When an In atom (with a share of the trapped electrons; neighbours O at 2.16, 2.19, 2.48 and 2.56 Å; nearest metal Ga at 2.61 Å; 1.82 Å from the defect) at an O vacancy holding one H (charge -1; as H on metal; the missing O was bonded to 3 Ga; nearest metals Ga at 1.6 Å, In at 1.8 Å, Ga at 2.1 Å, Ga at 3.1 Å and Ga at 3.4 Å) in a-In-Ga-O (cation ratio In:Ga = 1:5) is calculated with HSE06 on r²SCAN geometries (remark: such values missed their lab check, which had only other elements; a learned potential made the glass; metals trap two of the electrons, and in HSE06 such forms are almost never as stable as charge +1; the sign means little, as η is near 1), the C_Q (e²qQ/h) of ¹¹⁵In is 313 MHz and the electric field gradient asymmetry parameter is 0.92.

When the gas-phase dissociative electron attachment e⁻ + SiH2(NHtBu)2 → SiH(NHtBu)2⁻ + H is calculated with B2GP-PLYP-D3(BJ)//ωB97X-D3(BJ) (remark: not checked against measurements), the thermochemical threshold Eth(0 K) is 2.97 eV.